DFT results

crystal & symmetry & case & method & remark & result \\
\hline
Nb$_{2}$Ta$_{6}$Ti & P$\bar{3}$m1 & (11$\bar{2}$0) face, film 4.6 angstroms in thickness & HSE06 & - & D(E) averaged from about 0.2 eV below to about 0.2 eV above E$_{F}$ 1.108 states/eV per atom \\
InPd$_{2}$ & C2/m & (110) face, film 3.7 angstroms in thickness & BEEF-vdW & doubtful & D(E) averaged from about 0.2 eV below to about 0.2 eV above E$_{F}$ 0.400 states/eV per atom \\
MnIr4 & I4/m & (110) surface, 8.5 Å film & PBEsol & not the ground state & D(E) averaged from about 0.2 eV below to about 0.2 eV above E$_{F}$ 1.206 states/eV per atom; spin polarisation of the electronic states near the Fermi level 12.03 %; largest local spin magnetic moment μ$_{spin}$ 2.671 μB \\
InRuZr & - & (010) thin film, ~12 Å thick ({001} of the parent tetragonal lattice), outermost In replaced by Zn & HSE06 & - & D(E) averaged from about 0.2 eV below to about 0.2 eV above E$_{F}$ 0.567 states/eV per atom \\
AgAu$_{5}$Sc$_{6}$ & Cmmm & (010) face, film 14.3 angstroms in thickness & PBEsol & - & D(E) averaged from about 0.2 eV below to about 0.2 eV above E$_{F}$ 0.930 states/eV per atom \\
Au$_{3}$Ni & P4/mmm & (110) face, film 10.2 angstroms in thickness & LDA & - & D(E) averaged from about 0.2 eV below to about 0.2 eV above E$_{F}$ 0.872 states/eV per atom \\
AlCaGa$_{2}$ & Pnma & (001) face, film 11.2 angstroms in thickness & HSE06 & - & D(E) averaged from about 0.2 eV below to about 0.2 eV above E$_{F}$ 0.245 states/eV per atom \\
Cs4CaF5 & I4/m & (001) surface, 4.5 Å film & PBEsol & doubtful & D(E) averaged from about 0.2 eV below to about 0.2 eV above E$_{F}$ 0.272 states/eV per atom \\
Fe$_{6}$NiPt$_{5}$ & Immm & (001) face, film 5.6 angstroms in thickness & PBEsol & - & D(E) averaged from about 0.2 eV below to about 0.2 eV above E$_{F}$ 0.961 states/eV per atom; spin polarisation of the electronic states near the Fermi level -50.46 %; largest local spin magnetic moment μ$_{spin}$ 3.099 μB \\
Al$_{5}$Ni$_{2}$Ti & - & (100) thin film, thickness t ≈ 8 Å (ordered-cell indices) & PBEsol & - & D(E) averaged from about 0.2 eV below to about 0.2 eV above E$_{F}$ 0.541 states/eV per atom \\
GaNNb$_{2}$ & P6$_{3}$/mmc & - & HSE06 & - & D(E) averaged from about 0.2 eV below to about 0.2 eV above E$_{F}$ 0.318 states/eV per atom \\
PdTa$_{2}$ & P4/nmm & - & r²SCAN+D3(BJ)-ATM & - & D(E) averaged from about 0.2 eV below to about 0.2 eV above E$_{F}$ 0.778 states/eV per atom \\
HfMnAu4 & P4/mmm & (110) surface, 9.8 Å film & PBEsol & - & D(E) averaged from about 0.2 eV below to about 0.2 eV above E$_{F}$ 0.523 states/eV per atom; spin polarisation of the electronic states near the Fermi level -8.98 %; largest local spin magnetic moment μ$_{spin}$ 4.051 μB \\
Pd5Ni & P4/mmm & - & PBEsol & - & D(E) averaged from about 0.2 eV below to about 0.2 eV above E$_{F}$ 1.749 states/eV per atom; spin polarisation of the electronic states near the Fermi level -37.93 %; largest local spin magnetic moment μ$_{spin}$ 0.915 μB \\
Au$_{3}$Hf$_{2}$Rh & P4mm & (110) face, film 4.9 angstroms in thickness & r2SCAN & doubtful & D(E) averaged from about 0.2 eV below to about 0.2 eV above E$_{F}$ 0.610 states/eV per atom \\
Sc4RhPt2Zn & R-3m & (10-10) surface, 4.0 Å film & HSE06 & - & D(E) averaged from about 0.2 eV below to about 0.2 eV above E$_{F}$ 0.409 states/eV per atom \\
Al5Se8 & - & (001) film, about 10 Å thick, with S for the outermost Se & LDA & - & D(E) averaged from about 0.2 eV below to about 0.2 eV above E$_{F}$ 0.269 states/eV per atom \\
BaCa$_{8}$Sr$_{4}$ & C2/m & (100) face, film 18.9 angstroms in thickness & HSEsol & - & D(E) averaged from about 0.2 eV below to about 0.2 eV above E$_{F}$ 1.071 states/eV per atom \\
Hf2ZnIn & P4/mmm & (110) surface, 4.3 Å film & HISS & - & D(E) averaged from about 0.2 eV below to about 0.2 eV above E$_{F}$ 1.092 states/eV per atom \\
BaMgPdSr & R3m & (11$\bar{2}$0) face, film 11.4 angstroms in thickness & TASK & - & D(E) averaged from about 0.2 eV below to about 0.2 eV above E$_{F}$ 0.620 states/eV per atom \\
Mg$_{2}$Sr$_{3}$ & P4/mmm & (101) face, film 12.3 angstroms in thickness & PBEsol & doubtful & D(E) averaged from about 0.2 eV below to about 0.2 eV above E$_{F}$ 1.012 states/eV per atom \\
MoRh2Zn & P4/mmm & (110) surface, 3.9 Å film & PBEsol & - & D(E) averaged from about 0.2 eV below to about 0.2 eV above E$_{F}$ 1.180 states/eV per atom \\
Au5Ag2Cu & I4/mmm & (100) surface, 6.0 Å film & HISS & - & D(E) averaged from about 0.2 eV below to about 0.2 eV above E$_{F}$ 0.271 states/eV per atom \\
Cu$_{3}$Pd$_{4}$Sn$_{2}$ & C2/m & - & mTASK & - & D(E) averaged from about 0.2 eV below to about 0.2 eV above E$_{F}$ 0.257 states/eV per atom \\